Calculated properties

amorphous ternary oxide containing indium and gallium in a mole ratio of 1 to 2, O atom (bonded to 2 In and 2 Ga; to 1 In and 2 Ga without the defect; 2.23 Å from the defect) at an O vacancy (charge +2; the missing O was bonded to 3 Ga; nearest metals Ga at 2.0 Å, Ga at 2.1 Å, Ga at 2.2 Å, In at 3.2 Å and Ga at 3.7 Å) | r²SCAN (remark: not checked against measurements; a learned potential made the glass; includes a lasting rearrangement of the glass; without the cell's charged background, about 0.2 eV higher per unit of positive charge; with the core hole its sign may differ) | initial-state O 1s binding-energy shift (relative to its element's mean in the defect-free film) 0.78 eV | initial-state O 1s binding-energy shift (relative to the same atom without the defect) 0.61 eV
amorphous ternary oxide containing indium and zinc in a mole ratio of 5 to 1, O atom (bonded to 4 In; 2.75 Å from the defect) at an O vacancy holding two H (charge 0; as two H on metals; the missing O was bonded to 2 In and 1 Zn; nearest metals Zn at 1.9 Å, In at 2.2 Å, In at 2.4 Å, Zn at 3.2 Å and In at 3.4 Å) | r²SCAN (remark: not checked against measurements; a learned potential made the glass; the structure isn't a minimum in HSE06; with the core hole its sign may differ) | initial-state O 1s binding-energy shift (relative to its element's mean in the defect-free film) 0.21 eV | initial-state O 1s binding-energy shift (relative to the same atom without the defect) 0.15 eV
amorphous ternary oxide containing indium and zinc in a mole ratio of 1 to 5, O atom (bonded to 1 In and 3 Zn; 2.95 Å from the defect) at an O vacancy holding two H (charge +2; as one H on metal and a hydroxyl; the missing O was bonded to 4 Zn; nearest metals Zn at 1.9 Å, Zn at 2.0 Å, Zn at 2.2 Å, Zn at 2.4 Å and Zn at 2.7 Å) | r²SCAN (remark: not checked against measurements; a learned potential made the glass; without the cell's charged background, about 0.2 eV higher per unit of positive charge; with the core hole its sign may differ) | initial-state O 1s binding-energy shift (relative to its element's mean in the defect-free film) 0.07 eV | initial-state O 1s binding-energy shift (relative to the same atom without the defect) 0.28 eV
amorphous In-Ga-Zn oxide (In:Ga:Zn = 3:1:1), O atom (bonded to 2 In and 1 Zn; 1.93 Å from the defect) at an O vacancy holding two H (charge +2; as one H on metal and a hydroxyl; the missing O was bonded to 2 In and 1 Ga; nearest metals Ga at 1.7 Å, In at 2.3 Å, In at 2.9 Å, In at 3.3 Å and Zn at 3.4 Å) | r²SCAN (remark: not checked against measurements; a learned potential made the glass; includes a lasting rearrangement of the glass; without the cell's charged background, about 0.2 eV higher per unit of positive charge; with the core hole its sign may differ) | initial-state O 1s binding-energy shift (relative to its element's mean in the defect-free film) 0.17 eV | initial-state O 1s binding-energy shift (relative to the same atom without the defect) 0.51 eV
amorphous In-Ga-Zn-O (In:Ga:Zn = 3:2:1), O atom (bonded to 2 In and 2 Ga; 2.38 Å from the defect) at interstitial H (charge -1; as a hydroxyl; nearest metals In at 2.6 Å, In at 2.6 Å, Ga at 2.7 Å, In at 2.7 Å and Ga at 3.0 Å) | r²SCAN (remark: not checked against measurements; a learned potential made the glass; it may ionize in a larger cell; metals trap two of the electrons, and in HSE06 such forms are almost never as stable as charge +1; without the cell's charged background, about 0.2 eV higher per unit of positive charge; with the core hole its sign may differ) | initial-state O 1s binding-energy shift (relative to its element's mean in the defect-free film) -0.17 eV | initial-state O 1s binding-energy shift (relative to the same atom without the defect) 0.03 eV
amorphous In-Ga-Zn-O (In:Ga:Zn = 5:1:6), O atom (neighbours Zn at 1.98 Å (which has 4 O), Zn at 1.98 Å (4 O), Zn at 2.07 Å (4 O), In at 2.17 Å (5 O); 2.45 Å from the defect) at an O vacancy holding one H (charge +1; as H on metal; the missing O was bonded to 2 In and 2 Zn; nearest metals In at 1.8 Å, In at 2.1 Å, Zn at 2.4 Å, Zn at 2.7 Å and Zn at 2.9 Å) | r²SCAN (remark: not checked against measurements; a learned potential made the glass; includes a lasting rearrangement of the glass; without the cell's charged background, about 0.2 eV higher per unit of positive charge; with the core hole its sign may differ) | initial-state O 1s binding-energy shift (relative to its element's mean in the defect-free film) 0.83 eV | initial-state O 1s binding-energy shift (relative to the same atom without the defect) 0.40 eV
amorphous ternary oxide containing gallium and zinc in a mole ratio of 1 to 1, O atom (neighbours Ga at 1.80 Å (which has 4 O), Zn at 1.95 Å (4 O), Zn at 1.98 Å (4 O); 3.4 Å from the defect) at an O vacancy (charge 0; the missing O was bonded to 2 Ga and 1 Zn; nearest metals Ga at 1.5 Å, Ga at 1.7 Å, Zn at 2.5 Å, Ga at 3.5 Å and Ga at 3.8 Å) | r²SCAN (remark: not checked against measurements; a learned potential made the glass; with the core hole its sign may differ) | initial-state O 1s binding-energy shift (relative to its element's mean in the defect-free film) -0.01 eV | initial-state O 1s binding-energy shift (relative to the same atom without the defect) -0.56 eV
amorphous ternary oxide containing indium and zinc in a mole ratio of 1 to 1, O atom (bonded to 1 In and 3 Zn; 3.17 Å from the defect) at an O vacancy (charge +2; the missing O was bonded to 1 In and 2 Zn; nearest metals Zn at 2.0 Å, Zn at 2.1 Å, In at 2.2 Å, Zn at 3.4 Å and Zn at 3.6 Å) | r²SCAN (remark: not checked against measurements; a learned potential made the glass; without the cell's charged background, about 0.2 eV higher per unit of positive charge; with the core hole its sign may differ) | initial-state O 1s binding-energy shift (relative to its element's mean in the defect-free film) 0.12 eV | initial-state O 1s binding-energy shift (relative to the same atom without the defect) 0.13 eV
amorphous ternary oxide containing indium and zinc in a mole ratio of 2 to 1, O atom (bonded to 4 In; 2.85 Å from the defect) at an O vacancy (charge 0; the missing O was bonded to 3 In and 1 Zn; nearest metals Zn at 1.8 Å, In at 1.8 Å, In at 2.5 Å, In at 2.7 Å and Zn at 3.8 Å) | r²SCAN (remark: not checked against measurements; a learned potential made the glass; with the core hole its sign may differ) | initial-state O 1s binding-energy shift (relative to its element's mean in the defect-free film) 0.28 eV | initial-state O 1s binding-energy shift (relative to the same atom without the defect) 0.12 eV
amorphous In-Ga-Zn-O (In:Ga:Zn = 10:1:1), O atom (bonded to 4 In; 3.68 Å from the defect) at interstitial H (charge +1; as a hydroxyl; nearest metals In at 2.8 Å, Zn at 2.8 Å, In at 2.9 Å, Ga at 3.4 Å and In at 3.7 Å) | r²SCAN (remark: not checked against measurements; a learned potential made the glass; includes a lasting rearrangement of the glass; without the cell's charged background, about 0.2 eV higher per unit of positive charge; with the core hole its sign may differ) | initial-state O 1s binding-energy shift (relative to its element's mean in the defect-free film) -0.29 eV | initial-state O 1s binding-energy shift (relative to the same atom without the defect) -0.10 eV
amorphous In-Zn oxide (In:Zn = 1:2), O atom (bonded to 1 In and 3 Zn; 3.37 Å from the defect) at an O vacancy holding two H (charge 0; as two H on metals; the missing O was bonded to 2 In and 1 Zn; nearest metals Zn at 1.8 Å, In at 1.9 Å, In at 2.4 Å, In at 3.1 Å and Zn at 3.6 Å) | r²SCAN (remark: not checked against measurements; a learned potential made the glass; with the core hole its sign may differ) | initial-state O 1s binding-energy shift (relative to its element's mean in the defect-free film) 0.39 eV | initial-state O 1s binding-energy shift (relative to the same atom without the defect) -0.02 eV
amorphous ternary oxide containing indium and gallium in a mole ratio of 1 to 5, O atom (neighbours Ga at 1.77 Å (which has 4 O), Ga at 1.78 Å (4 O); 2.34 Å from the defect) at interstitial H (charge -1; as H on metal; nearest metals In at 1.7 Å, Ga at 2.3 Å, Ga at 2.7 Å, Ga at 2.9 Å and Ga at 3.0 Å) | r²SCAN (remark: not checked against measurements; a learned potential made the glass; usually not the lowest form at this charge; includes a lasting rearrangement of the glass; without the cell's charged background, about 0.2 eV higher per unit of positive charge; with the core hole its sign may differ) | initial-state O 1s binding-energy shift (relative to its element's mean in the defect-free film) -1.16 eV | initial-state O 1s binding-energy shift (relative to the same atom without the defect) -1.13 eV